compound  symmetry  functional  volume [Å³ per atom]
Sr2IrPtSn4  Amm2, #38  GGA-PBEsol  24.0
Sr2AlGeAs  P2_1/m, #11  PET-OMat-S (machine-learned potential)  30.2